Computed values

| Compound | Space group | System | Theory | Remark | N's acceptor level above the valence-band top [eV] | Defect's deepest level, from the nearer band edge [eV] |
|---|---|---|---|---|---|---|
| ordered BeTe0.25Se0.75 | Pmn21 | N_Se defect | a hydrogen-like model (on r²SCAN+rVV10's band mass) | a hydrogen-like estimate | 0.12 | 0.12 |